Relaxed structures from a DFT study of SiH3Cl adsorbed on Si-terminated CoSi2(111) precovered with 5.4 Co per nm²

They can include metastable forms and reference structures, such as a clean host or a free molecule. Learned potentials proposed many of the starting structures, and made any amorphous part.

A slab (ClCo42H3Si73), relaxed in rev-vdW-DF2 with the first 54 atoms held:
119
Lattice="11.3475 0 0 -5.6737 9.8272 0 0 0 27.5" pbc="T T F"
Si 0 2.184 6
Si 3.783 2.184 6
Si 7.565 2.184 6
Si -1.891 5.46 6
Si 1.891 5.46 6
Si 5.674 5.46 6
Si -3.782 8.735 6
Si 0 8.735 6
Si 3.783 8.735 6
Co 1.891 1.092 6.772
Co 5.674 1.092 6.772
Co 9.456 1.092 6.772
Co 0 4.368 6.772
Co 3.783 4.368 6.772
Co 7.565 4.368 6.772
Co -1.891 7.643 6.772
Co 1.891 7.643 6.772
Co 5.674 7.643 6.772
Si 0 0 7.544
Si 3.783 0 7.544
Si 7.565 0 7.544
Si -1.891 3.276 7.544
Si 1.891 3.276 7.544
Si 5.674 3.276 7.544
Si -3.783 6.552 7.544
Si 0 6.552 7.544
Si 3.783 6.552 7.544
Si 1.891 1.092 9.088
Si 5.674 1.092 9.088
Si 9.456 1.092 9.088
Si 0 4.368 9.088
Si 3.783 4.368 9.088
Si 7.565 4.368 9.088
Si -1.891 7.643 9.088
Si 1.891 7.643 9.088
Si 5.674 7.643 9.088
Co 0 0 9.861
Co 3.783 0 9.861
Co 7.565 0 9.861
Co -1.891 3.276 9.861
Co 1.891 3.276 9.861
Co 5.674 3.276 9.861
Co -3.783 6.552 9.861
Co 0 6.552 9.861
Co 3.783 6.552 9.861
Si 0 2.184 10.633
Si 3.783 2.184 10.633
Si 7.565 2.184 10.633
Si -1.891 5.46 10.633
Si 1.891 5.46 10.633
Si 5.674 5.46 10.633
Si -3.782 8.735 10.633
Si 0 8.735 10.633
Si 3.783 8.735 10.633
Si 1.915 3.247 12.173
Si -1.865 3.261 12.195
Si 5.694 3.262 12.194
Si -3.76 6.536 12.19
Si 0.021 6.531 12.177
Si 3.808 6.532 12.176
Si -5.64 9.816 12.169
Si -1.875 9.815 12.17
Si 1.916 9.821 12.172
Co 1.912 5.417 12.935
Co 0.008 8.73 12.928
Co 3.82 8.732 12.928
Co 0.03 2.164 12.96
Co 3.793 2.162 12.959
Co 7.585 2.174 12.962
Co -1.872 5.449 12.962
Co 5.695 5.448 12.962
Co -3.76 8.727 12.96
Si 5.697 1.084 13.748
Si 9.467 1.086 13.749
Si 7.582 4.36 13.737
Si 1.91 7.63 13.683
Si 1.909 1.079 13.776
Si 0.005 4.358 13.756
Si 3.812 4.357 13.756
Si -1.869 7.621 13.755
Si 5.689 7.621 13.755
Si 0.058 2.15 15.198
Si 3.767 2.153 15.197
Si 1.913 5.48 15.178
Si 0.035 8.697 15.17
Si 3.789 8.694 15.169
Si -3.765 8.75 15.186
Si 7.587 2.147 15.268
Si -1.843 5.468 15.278
Si 5.67 5.469 15.28
Co 7.589 4.354 16.048
Co 1.915 7.62 15.964
Co 5.684 1.041 16.071
Co 9.493 1.037 16.073
Co 1.913 1.069 16.148
Co 0.039 4.367 16.081
Co 3.788 4.369 16.082
Co -1.841 7.656 16.086
Co 5.667 7.657 16.087
Si 7.586 0.075 16.8
Si 5.74 3.291 16.769
Si 9.431 3.289 16.765
Si 0.005 6.53 16.818
Si 3.82 6.531 16.821
Si 7.583 6.489 16.779
Si 1.913 3.241 17.128
Si 5.639 9.777 17.246
Si -1.803 9.774 17.253
Co -0.06 2.199 17.399
Co 3.881 2.195 17.397
Co -3.757 8.662 17.373
Co 1.911 5.436 17.485
Co 0.167 8.688 17.516
Co 3.665 8.696 17.517
H 3.779 8.338 18.998
H 0.013 8.377 19.001
Si 1.909 8.373 18.962
Cl 1.908 6.258 19.642
H 1.912 9.062 20.287

A slab (ClCo42H3Si73), relaxed in rev-vdW-DF2 with the first 54 atoms held:
119
Lattice="11.3475 0 0 -5.6737 9.8272 0 0 0 27.5" pbc="T T F"
Si 0 2.184 6
Si 3.783 2.184 6
Si 7.565 2.184 6
Si -1.891 5.46 6
Si 1.891 5.46 6
Si 5.674 5.46 6
Si -3.782 8.735 6
Si 0 8.735 6
Si 3.783 8.735 6
Co 1.891 1.092 6.772
Co 5.674 1.092 6.772
Co 9.456 1.092 6.772
Co 0 4.368 6.772
Co 3.783 4.368 6.772
Co 7.565 4.368 6.772
Co -1.891 7.643 6.772
Co 1.891 7.643 6.772
Co 5.674 7.643 6.772
Si 0 0 7.544
Si 3.783 0 7.544
Si 7.565 0 7.544
Si -1.891 3.276 7.544
Si 1.891 3.276 7.544
Si 5.674 3.276 7.544
Si -3.783 6.552 7.544
Si 0 6.552 7.544
Si 3.783 6.552 7.544
Si 1.891 1.092 9.088
Si 5.674 1.092 9.088
Si 9.456 1.092 9.088
Si 0 4.368 9.088
Si 3.783 4.368 9.088
Si 7.565 4.368 9.088
Si -1.891 7.643 9.088
Si 1.891 7.643 9.088
Si 5.674 7.643 9.088
Co 0 0 9.861
Co 3.783 0 9.861
Co 7.565 0 9.861
Co -1.891 3.276 9.861
Co 1.891 3.276 9.861
Co 5.674 3.276 9.861
Co -3.783 6.552 9.861
Co 0 6.552 9.861
Co 3.783 6.552 9.861
Si 0 2.184 10.633
Si 3.783 2.184 10.633
Si 7.565 2.184 10.633
Si -1.891 5.46 10.633
Si 1.891 5.46 10.633
Si 5.674 5.46 10.633
Si -3.782 8.735 10.633
Si 0 8.735 10.633
Si 3.783 8.735 10.633
Si 7.593 -0.001 12.175
Si 1.913 3.245 12.169
Si -1.871 3.264 12.196
Si 5.699 3.265 12.193
Si -3.76 6.534 12.193
Si 0.015 6.528 12.175
Si 3.81 6.536 12.177
Si -5.636 9.824 12.169
Si -1.871 9.816 12.167
Co 1.909 5.416 12.926
Co 0.011 8.729 12.919
Co 3.829 8.742 12.926
Co 0.024 2.17 12.964
Co 3.8 2.165 12.955
Co 7.584 2.175 12.973
Co -1.875 5.447 12.973
Co 5.693 5.448 12.971
Co -3.757 8.73 12.954
Si 1.911 7.632 13.661
Si 1.908 1.082 13.762
Si 5.697 1.08 13.751
Si 9.464 1.09 13.762
Si 0.005 4.362 13.762
Si 3.809 4.358 13.757
Si 7.58 4.359 13.752
Si -1.869 7.629 13.751
Si 5.696 7.625 13.756
Si 0.053 2.153 15.203
Si 3.763 2.163 15.188
Si 1.924 5.478 15.165
Si 0.046 8.709 15.163
Si 3.783 8.698 15.165
Si -3.774 8.762 15.188
Si 7.571 2.141 15.286
Si -1.851 5.475 15.286
Si 5.672 5.46 15.289
Co 1.923 7.626 15.936
Co 5.656 1.031 16.078
Co 9.483 1.039 16.097
Co 1.896 1.089 16.109
Co 0.059 4.37 16.097
Co 3.767 4.356 16.091
Co 7.583 4.356 16.071
Co -1.848 7.688 16.078
Co 5.676 7.661 16.09
Si 7.585 0.073 16.824
Si 5.711 3.265 16.775
Si 9.443 3.283 16.768
Si -3.755 6.523 16.775
Si -0.053 6.497 16.823
Si 3.841 6.518 16.777
Si 1.909 3.334 17.221
Si 5.633 9.782 17.216
Co 3.819 2.147 17.382
Co -0.028 2.2 17.408
Co -3.732 8.72 17.382
Co 1.891 5.58 17.506
Co 0.208 8.614 17.474
Co 3.679 8.676 17.506
Si -1.707 9.72 17.456
Si 1.872 7.656 18.714
H -0.57 9.064 18.744
H 2.206 5.998 19
H 3.477 8.192 18.999
Cl 1.51 7.868 20.78
